First-principles data

formula	symmetry	case	theory	remark	200 K lattice thermal conductivity [W/(m·K)]	400 K lattice thermal conductivity [W/(m·K)]	600 K lattice thermal conductivity [W/(m·K)]
4H-SiC	P63mc	vacancy on C's site, 4H polytype, quasi-cubic (k) C site, charge +2, no free-carrier scattering, 1e20 defects/cm³, averaged over directions	r2SCAN + T-matrix and Boltzmann transport	this method missed its lab check on dopants that give free carriers; the defect's scattering is probably a little low; a lower structure may have been missed; this charge state may not be the stable one	322	136	92.5
cubic diamond (carbon)	-	Ir at a substitutional site (Ir_C), q = +1, n_def = 1 × 10²⁰ cm⁻³, no scattering by free carriers	r2SCAN + T-matrix and Boltzmann transport	this method missed its lab check on dopants that give free carriers	507	467	424
wurtzite aluminum nitride	-	C atom occupying a N lattice site (C_N), defect conc. 1E20/cm³, zero charge, 1 unpaired e⁻, directional avg.	PBEsol (partly with r2SCAN force constants) + T-matrix and Boltzmann transport	the same calculation in r2SCAN missed its lab check; leaves out scattering by the defect's spin or reorientation; from a small supercell, whose images affect the defect strongly; rough, as a distortion around the defect is nearly unstable; the force constants are rough; sensitive to a small gap between the defect's levels	115	82.6	61.3